Calculated properties

Compound & System & Method & Remark & log10(k$_{f}$/s⁻¹) at 200 °C & log10(k$_{f}$/s⁻¹) at 300 °C & log10(k$_{f}$/s⁻¹) at 400 °C \\
\hline
reaction MoO2(acac)2* → MoO2(CH3C(O)CC(CH3)O)(acac)* + H* on Mo(110) precovered with 4.6 H per nm² & 1.75 nm² cell, acac: acetylacetonate & harmonic transition-state theory on r2SCAN+rVV10//rev-vdW-DF2 & the same calculation in rev-vdW-DF2 missed its lab check on clean surfaces' barriers; an adsorbed state may be short-lived; may be too fast, as any rise to the separated fragments isn't counted & 6.4 & 7.6 & 8.4 \\
surface reaction IrH(CO)$_{4}$_ads → Ir(CO)$_{4}$_ads + H_ads on Ir(111) with 7.8 × 10¹⁴ cm⁻² of preadsorbed O & 1.03 nm² cell & harmonic transition-state theory on r2SCAN+rVV10//rev-vdW-DF2 & the same calculation in rev-vdW-DF2 missed its lab check on clean surfaces' barriers; the layer rearranges into a higher form than its reference, and a lower one may exist; an adsorbed state may be short-lived; may be too fast, as any rise to the separated fragments isn't counted & 12.5 & 12.6 & 12.6 \\